[HSE06 ΔSCF on r2SCAN+rVV10 geometries] α-cristobalite SiO2(101) with 4.9 single silanols per nm², C atom (in a molecule with no bond to the surface; bonded to 2 H and 2 C; C-C 1.52 to 1.53 Å) of intact adsorbed BuPO3H2, coverage 0.61 per nm² (remark: its lab check passed, but had no case like this): C 1s XPS binding energy referred to the vacuum level of the surface before adsorption and calibrated to a single measured peak = 290.38 eV
[rev-vdW-DF2] step HCl* + O* → OH* + Cl* on the (110) facet of Mo (remark: not checked against measurements): reaction energy for separately adsorbed reactants and products = -1.37 eV
[HSE06 + Boltzmann transport with a constant mean free path] CsCl-type LuHg [#221], r²SCAN geometry (remark: not checked against measurements): orbital magnetoresistance with the field perpendicular to the current (three-axis average, field × mean free path = 100 T nm) = 1.1 %, orbital magnetoresistance with the field perpendicular to the current (three-axis average, field × mean free path = 1000 T nm) = 24 %, longitudinal orbital MR ratio [ρ(B) − ρ(0)]/ρ(0) at Bℓ = 100 T nm, three-axis mean = 0.18 %, longitudinal orbital MR ratio [ρ(B) − ρ(0)]/ρ(0) at Bℓ = 1000 T nm, three-axis mean = 3.4 %
[RPBE//r2SCAN+rVV10] amorphous HfO₂ with 6.7 F/nm², reaction HfI* + F* + HI(g) → HfI2* + HF(g) at a top Hf atom (originally bonded to 5 F and 1 O), A = 1.19 nm² per surface cell (remark: not checked against measurements; a state may be metastable; one patch of a glass that a learned potential made; the surface is metastable, as it has a lower form): reaction energy of the ligand uptake step = 0.51 eV
[optB88-vdW//r2SCAN+rVV10] W (110), bare, reaction [C5H14NSi]* + Mo(NtBu)2(NMe2)2 → NMe2* + [C5H14NSi]Mo(NtBu)2(NMe2)* (Mo(NtBu)2(NMe2)2 = bis(tert-butylimido)bis(dimethylamido)molybdenum) at a full inhibitor layer of (dimethylamino)trimethylsilane (bound by SiMe3(NMe2) → SiC5H14N* + ½ H2; 2.0 per nm²), slab cell with a surface area of 1.48 nm² (remark: not checked against measurements; its electronic state is in doubt): ΔE‡ (from the adsorbed state) = 2.26 eV
[RPBE on r2SCAN geometries] TiSi₂ (titanium disilicide) [#70], W dissolved, rich conditions defined by equilibrium with the elemental solids or by vacancy formation energies falling to zero, other intermetallic or compound phases disregarded (remark: the same calculation in r2SCAN missed its lab check): Ti-rich equilibrium activation enthalpy of diffusion via V_Ti, with its most stable site as the zero of energy = 8.88 eV, equilibrium activation energy for diffusion by the Ti vacancy mechanism, relative to its most stable site (Si-rich limit) = 7.33 eV
[HSE06 on r2SCAN geometries] low-density a-InGaZnO₄ model with ρ = 4.75 g·cm⁻³, O atom (bonded to 3 In and 1 Zn; 3.19 Å from the defect) at interstitial H (charge +1; as a hydroxyl; nearest metals In at 2.8 Å, In at 2.8 Å, Ga at 2.8 Å, In at 2.9 Å and Ga at 2.9 Å) (remark: such values missed their lab check; a learned potential made the glass): ¹⁷O NMR quadrupolar coupling parameter C_Q = 2.52 MHz
[r2SCAN] amorphous oxide of In and Zn in the atomic ratio 1:5, Zn atom (with a share of the trapped electrons; neighbours O at 1.95, 1.99 and 2.02 Å; nearest metal Zn at 2.44 Å; 3.89 Å from the defect) at an O vacancy holding one H (charge -1; as H on metal; the missing O was bonded to 4 Zn; nearest metals Zn at 1.8 Å, Zn at 1.9 Å, Zn at 2.1 Å, Zn at 2.7 Å and Zn at 3.1 Å) (remark: such values missed their lab check; a learned potential made the glass; it may ionize in a larger cell; metals trap two of the electrons, and in HSE06 such forms are almost never as stable as charge +1): C_Q (e²qQ/h) of ⁶⁷Zn = 24.8 MHz, EFG asymmetry parameter η = 0.29